First-principles data

DFT (PBE) predicts that a (11-20) film of ordered Cd0.5Zn0.5 (ca. 9 Å thick, outermost cadmium exchanged for indium) has a DOS near EF (about ±0.2 eV) of 0.331 states/eV per atom. WC predicts that tetragonal LiInO(110) surface (space group P4/mmm, #123) (slab thickness = 8.3 Å) has a DOS near EF (about ±0.2 eV) of 0.157 states/eV per atom. RPBE gives zinc-blende BiGa (space group F-43m, #216) a DOS near EF (about ±0.2 eV) of 0.093 states/eV per atom. WC predicts that rhombohedral AlCu(11-20) surface (space group R-3m, #166) (slab thickness = 4.1 Å) has a DOS near EF (about ±0.2 eV) of 0.615 states/eV per atom. r2SCAN meta-GGA gives a (001) film of In (about 7 Å thick, with Sn for the outermost In) (remark: doubtful) a DOS near EF (about ±0.2 eV) of 0.281 states/eV per atom. WC gives tetragonal Pd2SrGe2 (space group I4/mmm, #139) a DOS near EF (about ±0.2 eV) of 0.549 states/eV per atom. RPBE gives the (11-20) surface of TaCu (space group R-3m) (5.5 Å film) (remark: doubtful) a DOS near EF (about ±0.2 eV) of 0.900 states/eV per atom. r2SCAN meta-GGA predicts that rhombohedral CrCuSe2(11-20) surface (space group R3m, #160) (slab thickness = 7.4 Å) has a DOS near EF (about ±0.2 eV) of 0.180 states/eV per atom, a spin polarization ratio near the Fermi energy of 100 % and a maximum site-projected spin moment of 3.359 Bohr magnetons. DFT (PBEsol) predicts that monoclinic MoW2Ta (space group C2/c, #15) (remark: doubtful) has a DOS near EF (about ±0.2 eV) of 0.401 states/eV per atom. DFT (PBEsol) predicts that the (001) surface of Ta3Nb2 (space group C2/m) (15.4 Å film) has a DOS near EF (about ±0.2 eV) of 1.125 states/eV per atom. DFT (PBE) predicts that hexagonal CoTiSi(10-10) surface (space group P-62m, #189) (slab thickness = 5.2 Å) has a DOS near EF (about ±0.2 eV) of 1.244 states/eV per atom. DFT-LDA predicts that rhombohedral Bi3Pt2Sb(0001) surface (space group R-3, #148) (slab thickness = 7.9 Å) has a DOS near EF (about ±0.2 eV) of 0.500 states/eV per atom. DFT (PBE) predicts that trigonal Li2F(11-20) surface (space group P-3m1, #164) (slab thickness = 5.8 Å) has a DOS near EF (about ±0.2 eV) of 0.159 states/eV per atom. DFT-LDA predicts that a (001) film of FeB (about 7 Å thick) has a DOS near EF (about ±0.2 eV) of 0.828 states/eV per atom, a spin polarization ratio near the Fermi energy of -63.72 % and a maximum site-projected spin moment of 1.535 Bohr magnetons. r2SCAN meta-GGA predicts that the (11-20) surface of TaVN2 (space group P-6m2) (5.7 Å film) has a DOS near EF (about ±0.2 eV) of 0.357 states/eV per atom, a spin polarization ratio near the Fermi energy of -19.61 % and a maximum site-projected spin moment of 1.211 Bohr magnetons. r2SCAN meta-GGA predicts that monoclinic Al3Cu4AgPt2(010) surface (space group Cm, #8) (slab thickness = 6.3 Å) has a DOS near EF (about ±0.2 eV) of 0.438 states/eV per atom.